Formula & Space group & System & Functional & Remark & Result \\
\hline
Al$_{3}$Mn$_{2}$Pa$_{3}$ & Cmcm, #63 & - & r²SCAN & - & shear modulus 42 GPa; Young's modulus 108 GPa \\
(102)-oriented yellow-phase cesium tin iodide surface & - & - & r2SCAN+rVV10 & - & surface energy 0.21 J/m² \\
Mo$_{2}$Si & I4/mcm, #140 & slab: large & RPBE & - & adsorption energy of H by RPBE -0.52 eV; adsorption energy of OH by RPBE -0.79 eV; adsorption energy of H less that of OH by RPBE 0.26 eV \\
Ba$_{2}$GaRh & R3m, #160 & - & r2SCAN+rVV10 & the magnetic order is undecided & largest atomic moment 0.03 μB; magnetisation 0.03 T; size of the spin polarisation at Fermi level 7 % \\
CaNi2As2 & I4/mmm & - & RPA on RPBE's orbitals, for r2SCAN+rVV10's lowest face & - & surface energy by the RPA 0.84 J/m² \\
(10$\bar{1}$0)-oriented CGaZr$_{2}$ surface & P6$_{3}$/mmc, #194 & - & the study of adsorption in HSE06+D4 (starting from r2SCAN's structures) & - & adsorption energy of H by HSE06+D4 -0.96 eV \\
NaMgSb & P4/nmm & - & DD-r2SCANH with spin-orbit coupling & - & calculated band gap 1.80 eV \\
InSbSe & C2/m, #12 & - & r2SCAN+rVV10 & - & density 6.19 g/cm³; energy above competing phases 86 meV/atom; cohesive energy 3.07 eV/atom; states at Fermi level 0.24 per eV per atom \\
Sn$_{2}$Te$_{3}$ & R$\bar{3}$m, #166 & - & vdW-DF3-opt2 & - & formation energy -0.21 eV per atom \\
A15 Nb$_{3}$Si & - & Br interstitial & r²SCAN & - & volume that one added Br atom takes up 26.8 Å³; change of the cell's net moment with one Br atom added 0.00 μB \\
NaUCl6 & C2/m & - & r2SCAN+rVV10 & the magnetic order is undecided & largest atomic moment 1.09 μB; magnetisation 0.05 T; lead of parallel spins over the best other order 0.0 meV per magnetic atom \\
Cs10BiAsS8Cl4 & Imm2 & - & HSEsol & - & magnetic moment 0.00 μB per atom \\
MgZr2Ga2 & P4/mbm & - & r²SCAN & - & shear modulus 69 GPa; Young's modulus 171 GPa \\
beta1-trinickel silicide & - & C interstitial & r²SCAN & with a doubt in its output & binding energy of one added C atom -1.74 eV \\
ordered ZrSe$_{1.5}$S$_{1.5}$ & Pm, #6 & - & HSE & - & calculated band gap 1.15 eV \\
Al$_{2}$BiS$_{4}$ & P4/nnc, #126 & - & r2SCAN+rVV10 & - & volume 24.0 Å³ per atom \\
(110)-oriented Ga$_{13}$Rh$_{4}$ surface & C2/m, #12 & - & r²SCAN & perhaps lowered by a distortion & surface energy 0.63 J/m² \\
CdGeIn$_{2}$N$_{4}$ & I$\bar{4}$2m, #121 & - & HSE06+D3 & - & formation energy -0.04 eV per atom \\
Sr3Ga2O6 & R3c & - & r2SCAN+U & - & magnetic moment 0.00 μB per atom \\
Zr2PTe & R3m & - & r²SCAN & - & bulk modulus 108 GPa \\
(001)-oriented CuMo$_{2}$P surface & C2/m, #12 & slab: large & r²SCAN & - & adsorption energy of N by r2SCAN -1.89 eV; adsorption energy of O by r2SCAN -1.55 eV; adsorption energy of N less that of O by r2SCAN -0.349 eV \\
Ba2Pt3 & R-3m & - & r²SCAN & - & bulk modulus 69 GPa \\
O$_{5}$Y$_{2}$Zr & Cmcm, #63 & elements: metals & r²SCAN & - & energy of the cheapest swap of two unlike atoms 0.27 eV \\
C$_{4}$Ta$_{3}$Zr & I4/mmm, #139 & - & LDA & - & magnetic moment 0.00 μB per atom \\